DFT results

compound, space group, case, functional, remark, top optical phonon [cm⁻¹]
Al3GaP4, Cm, +3.6% uniaxial strain along [010], GGA-PBEsol, without LO-TO splitting, 426
Na2NiO2, Immm, "+3% uniaxial strain along [100], other dimensions held", r²SCAN, without LO-TO splitting, 598
Cd5HgSe6, P3m1, -, Stillinger-Weber (force field), without LO-TO splitting, 258
InGa2N3, I-4m2, -, GGA-PBEsol, without LO-TO splitting, 643